Calculated properties

1. AlCu$_3$Zn$_2$ [Cmmm, no. 65]: r2SCAN (remark: doubtful: two programs disagree under PBEsol) unit-cell edge length c 2.923 angstrom
2. BPSi$_2$ [I-42d, no. 122]: r2SCAN ΔE$_f$ -0.2 eV/atom
3. AsGa$_3$InSb$_3$ [Cm, no. 8]: r2SCAN ΔE$_f$ 0.0 eV/atom
4. HfPRh [P-62m, no. 189], in the TaRhP lattice: PBEsol density of states within about 0.2 eV of the Fermi energy 0.499 states/eV per atom
5. CaIrRh$_3$Y [R3m, no. 160]: r2SCAN ΔE$_f$ -0.7 eV/atom
6. CdCu$_2$Se$_3$SnTe [Cm, no. 8]: LDA ΔE$_f$ -0.3 eV/atom
7. Ba$_4$CP [P2/m, no. 10]: HSE03+SOC density of states within about 0.2 eV of the Fermi energy 0.559 states/eV per atom
8. CoIr$_2$V$_3$ [C2/m, no. 12]: vdW-DF3-opt2 density of states within about 0.4 eV of the Fermi energy 1.147 states/eV per atom